reaction Co(acac)2(g) + 2 SiH4(g) → CoSi2(s) + 2 CH3CCH(g) + C2H4(g) + 2 CO(g) + 3 H2(g) + 2 H2O(g), acac: acetylacetonate
functional: optB88-vdW//rev-vdW-DF2
remark: this method missed its lab check, putting depositions too far uphill
electronic energy of reaction: 4.69 eV
Gibbs free energy change at 200 °C for gaseous reactants and products each at 1 bar: -0.70 eV
Gibbs free energy change at 300 °C for gaseous reactants and products each at 1 bar: -1.73 eV
Gibbs free energy change at 400 °C for gaseous reactants and products each at 1 bar: -2.77 eV

interstitial H in amorphous In2O3, 180-atom sample no. 1, Fermi level at the conduction band minimum, against ½H2
functional: HISS
remark: a learned potential made the glass; not checked against measurements; includes a lasting rearrangement of the glass
minimum formation energy across sites in the -1 charge state (O–H configuration with two electrons trapped nearby): 0.42 eV

diffusion of O toward the bulk at the Al/Sc-terminated Al₃Sc(111) surface, starting at the energetically preferred surface site and ending at the preferred site in the first 2.15 Å below the surface, 1.1 O atoms/nm²
functional: BEEF-vdW + harmonic transition-state theory on rescaled rev-vdW-DF2 geometries and vibrations
remark: not checked against measurements
log₁₀ k (T = 200 °C, k in s⁻¹): -4.3
log₁₀ k (T = 300 °C, k in s⁻¹): -1.2
log₁₀ k (T = 400 °C, k in s⁻¹): 0.9

NiAl(110) (clean surface), Si atom (in H7NSi3; bonded to 2 H and N, and to Ni of the surface) of reacted trisilylamine (split into H7NSi3 (on Al and Ni) and 2 × H (on Ni)), coverage 1.08 × 10¹⁴ cm⁻²
functional: r2SCAN ΔSCF on r2SCAN+rVV10 geometries
remark: not checked against measurements; other products may be lower
Si 2p3/2 core-level shift (CLS) referenced to Si coordinated by 3 H and N in gas-phase SiH₃(NSi₂H₆), aligned to the vacuum level by adding the adsorbate-free surface's work function: -2.07 eV
initial-state part of the Si 2p3/2 shift (relative to Si bonded to 3 H and N in gaseous SiH3(NSi2H6), after adding the adsorbate-free surface's work function): 0.90 eV
final-state (screening) part of the Si 2p3/2 shift (relative to Si bonded to 3 H and N in gaseous SiH3(NSi2H6), after adding the adsorbate-free surface's work function): -2.97 eV

decomposition of surface-bound CO₂ to surface-bound CO and oxygen adatom on Ir(111)
functional: rev-vdW-DF2
remark: this method missed its lab check
intrinsic activation energy of the surface step, from the adsorbed reactant: 0.49 eV
TS energy vs. gas-phase reactant: 0.32 eV

gas-phase dissociation Ta(NtBu)(NMe2)2⁻ → Ta(NMe2)2⁻ + NtBu
functional: ωB97M-V//ωB97X-D3(BJ)
remark: not checked against measurements
dissociation energy D_0: 6.24 eV

aqueous reaction of water with the InP model cluster In(OH)₂(H₂O)-PH₂ that breaks the In–P bond, no further explicit waters, etchant at 1 mol/L, hydrolysis
functional: LC-ωPBE-D3(BJ)/SMD//B3LYP-D4
remark: this method missed its lab check; the change with temperature is unreliable; a lower path may exist; the metal has fewer neighbors than in many solids, so may react far more easily than its film; the metal may hold too few waters; ωB97M-V's barriers on metals are below measured ones
per-bond log10 TST rate (rate in s⁻¹) in water alone at T = 80 °C: -7.5
per-bond log10 TST rate (rate in s⁻¹) in water alone at T = 160 °C: -4.6

[Al(C₇H₃NO₄)(H₂O)₃]+ in water, octahedral, singlet, ligand bound by 2 carboxyl O and 1 ring N; ligand, in any protonation state: dipicolinate
functional: ωB97M-V/SMD//B3LYP-D4 with no outer waters
IAO partial charge of Al: 1.51 e
intrinsic atomic orbital charge on the dipicolinate ligand: -1.19 e
mean net charge per inner-sphere water molecule in the intrinsic atomic orbital basis: 0.23 e
highest IAO charge on any H atom: 0.461 e

ethylenediamine-mediated hydrolysis of the Ge–Si linkage in the SiGe model compound GeH₂(SiH₃)-SiH₃ under aqueous conditions, microsolvated by 3 additional H2O, c(etchant) = 1 mol/L, direct path without an adduct
functional: LC-ωPBE-D3(BJ)/SMD//B3LYP-D4
remark: this method missed its lab check
ΔG of the reactant complex vs. separated reactants (25 °C): 19.3 kJ mol⁻¹
ΔG(INT) relative to isolated reactants (bond cleaved, new group on central atom, T = 25 °C): 138.9 kJ mol⁻¹
Gibbs free energy of the second transition state (H transfer) relative to the separated reactants at 25 °C: 141.3 kJ mol⁻¹
Gibbs energy ΔG of the post-reactive complex relative to the reactants at infinite separation (25 °C): 38.2 kJ mol⁻¹

Si3N4, recoiling N atom, β-Si3N4 structure, off the threefold axes, bonded to 3 Si, 182-atom cell at 0 K, kicked along [-0.28 -0.4 0.68 1], 27° from pointing at a bonded neighbour, on a line that passes 0.5 Å from the N atom 2.8 Å ahead, one trajectory after a recoil of 27.1 eV
functional: r2SCAN molecular dynamics
time at which the potential energy reaches its maximum: 45.1 fs
PKA displacement at the potential energy maximum: 3.96 Å
d_min(N–N) reached in the cell: 1.37 Å
minimum N–Si pair separation r_min attained in the simulation box: 1.20 Å
d_min(Si–Si) reached in the cell: 2.29 Å

isolated system of one neutral boron atom and one neutral arsenic atom, energetically most favorable electronic state identified
functional: scalar-relativistic r2SCAN
ΔE from the lowest to the next-lowest electronic configuration found at R = 0.1 Å: 0.06 eV
ΔE from the lowest to the next-lowest electronic configuration found at R = 1.4 Å: 0.70 eV
ΔE from the lowest to the next-lowest electronic configuration found at R = 1.5 Å: 0.17 eV
ΔE from the lowest to the next-lowest electronic configuration found at R = 1.6 Å: 0.25 eV

bare (010) surface plane of NiSi (Pnma indexing, shortest cell edge along b), HfCl4 adsorbed on a full inhibitor layer of butanethiol (bound by BuSH → C4H9S* + H*; 4.4 per nm²), slab cell with a surface area of 1.13 nm²
functional: transition-state theory on r2SCAN+rVV10
remark: not checked against measurements; the slab has a lower form; with estimated vibrations
Arrhenius activation energy of molecular desorption at 250 °C: 0.51 eV
log10 of the pre-exponential for desorption of the adsorbed molecule without reaction, in s⁻¹, at 250 °C: 16.5
log10 of the rate coefficient for molecular desorption in s⁻¹ at 150 °C: 10.4
log10 of the rate coefficient for molecular desorption in s⁻¹ at 250 °C: 11.6
log10 of the rate coefficient for molecular desorption in s⁻¹ at 350 °C: 12.3